Calculated properties

Q: What does r²SCAN+rVV10//rev-vdW-DF2 give for solid Cu(C8H23Si3)(C11H20N2) (C8H23Si3 has SMILES CC[Si-]([Si](C)(C)C)[Si](C)(C)C, C11H20N2 has SMILES CC(C)(C)n1[c-][n+](C(C)(C)C)cc1) (molecular solid crystallizing in P1̄, primitive cell containing 2 formula units) (remark: the same calculation in rev-vdW-DF2 missed its lab check on differences between like compounds; melting and decomposition are ignored)?
A: The common logarithm of the equilibrium vapor pressure in Pa at 25 °C is -6.6, the common logarithm of the equilibrium vapor pressure in Pa at 125 °C is -0.1, the common logarithm of the equilibrium vapor pressure in Pa at 175 °C is 2.0, the common logarithm of the equilibrium vapor pressure in Pa at 225 °C is 3.7 and the equilibrium sublimation temperature at p = 1 Torr is 451 K.